We ran r2SCAN+rVV10 on cubic zinc-blende GaN with 8.33% of the cations substituted by Fe (zero stress, one Ga44Fe4N48 special quasirandom structure (SQS)) (remark: an electronic state is unsure) and found that its average volume per cation is 22.69 Å^3 and its total magnetic moment of the cell (spin only, ferromagnetic initialization) is 20 μ_B.
We ran r2SCAN+rVV10 on Pca2₁ HfO2 with 3.12% Y on cation sites and 1.56% H on anion sites (stress-free, one Hf31YO63H SQS, most favourable unconstrained ferroelectric reversal path identified in a cell of 32 f.u.) and found that its volume per cation at the transition state is 32.99 Å^3 and its calculated Eg (at the transition state) is 4.84 eV.
We ran r2SCAN+rVV10 on Hf0.5Zr0.5O2 in the polar orthorhombic Pca2_1 phase (on a (011) polar-phase template at +3% epitaxial strain, in its own energetically favored orientation, one Hf16Zr16O64 quasirandom configuration) and found that its average volume per cation is 34.77 Å^3 and its mean in-plane stress (tensile positive) is 9.6 GPa.
We ran r2SCAN+rVV10 on wurtzite Al0.75Sc0.25N with 4.17% Zn and 4.17% Hf on the cation sublattice (stress-free, one Al32Sc12Hf2Zn2N48 SQS, most favourable unconstrained ferroelectric reversal path identified in a cell of 48 f.u.) and found that its volume per cation at the transition state is 23.21 Å^3, its axial ratio c/a at the transition state is 1.537 and its calculated Eg (at the transition state) is 3.11 eV.
When non-centrosymmetric orthorhombic Pca21 HfO2 co-substituted with N on 3.12% of the anion positions and F on 3.12% of the anion positions (stress-free conditions, Hf32O60N2F2 computational cell, concerted polarization reversal of the whole cell via the tetragonal state) is calculated with r2SCAN+rVV10 (remark: the tetragonal structure is distorted), the volume per cation at the transition state is 33.39 Å^3 and the calculated Eg (at the transition state) is 4.86 eV.
We ran r2SCAN+rVV10 on polar orthorhombic (Pca21) ZrO2 with Si on 3.12% of the cation sites and Ce on 3.12% of the cation sites (stress-free, one quasi-random Zr30SiCeO64 cell, lowest unconstrained path found for polarization reversal in 32 formula units) and found that its volume per cation at the transition state is 34.14 Å^3 and its calculated Eg (at the transition state) is 2.40 eV.
We ran r2SCAN+rVV10 on polar orthorhombic (Pca21) Hf0.5Zr0.5O2 with uncompensated vacancies on 1.56% of the O sites ((111) film at 0% biaxial strain, one quasi-random Hf16Zr16O63 cell, uniform polarization reversal through the tetragonal structure) and found that its volume per cation at the transition state is 33.50 Å^3 and its calculated Eg (at the transition state) is 1.65 eV.
When wz-Al0.75Sc0.25N with Hf and compensating vacancies on 6.25% and 2.08% of the cation lattice sites, respectively ((0001) layer under equibiaxial strain of -1%, one Al32Sc12Hf3N48 special quasi-random cell, domain-wall-free polarity inversion through the h-BN-like layered structure) is calculated with r2SCAN+rVV10, the volume per cation at the transition state is 20.69 Å^3, the axial ratio c/a at the transition state is 1.404 and the calculated Eg (at the transition state) is 1.99 eV.
We ran r2SCAN+rVV10 on AlN, layered hexagonal, buckling suppressed by constraint, cation-site dopants Mg (8.33%) and Zr (8.33%) (+3% biaxial strain relative to the wurtzite phase's (0001) plane, one Al40Mg4Zr4N48 SQS cell) and found that its average volume per cation is 20.09 Å^3, its c/a lattice parameter ratio is 1.327 and its mean in-plane stress (tensile positive) is -11.0 GPa.
When polar orthorhombic HfO2 (space group 29) with cation-site Pr at 6.25% and compensating O vacancies on 1.56% of the O sublattice (stress-free, one Hf30Pr2O63 SQS, most favourable unconstrained ferroelectric reversal path identified in a cell of 32 f.u.) is calculated with r2SCAN+rVV10 (remark: 4f levels left out), the volume per cation at the transition state is 33.36 Å^3 and the calculated Eg (at the transition state) is 4.03 eV.
When zinc blende AlN with Li on 2.08% of the cation sites and Hf on 4.17% of the cation sites (stress-free, one quasi-random Al45Hf2LiN48 cell) is calculated with r2SCAN+rVV10, the average volume per cation is 21.21 Å^3.
We ran r2SCAN+rVV10 on ZrO2:(Sr,Nb) in the polar Pca2₁ phase, on 3.12% and 6.25% of cation sites respectively (no applied stress, one quasirandom Zr29Nb2SrO64 supercell, single-domain homogeneous reversal by way of the T phase (P4_2/nmc)) and found that its volume per cation at the transition state is 34.22 Å^3 and its calculated Eg (at the transition state) is 3.72 eV.